r2SCAN+rVV10 shifted to the HSE06 gap predicts that Cu$_2$MgGeTe$_4$ (I$\bar{4}$2m) has a theoretical absorption edge offset above E$_g$ of 0.10 eV, a direct-transition absorption onset at α = 10 × 10⁴ cm⁻¹ of 1.53 eV, a linear absorption coefficient (direct transitions, 589 nm) of 29 per μm and a photovoltaic efficiency limit of a 0.5 μm film from direct optical transitions of 26.5 %.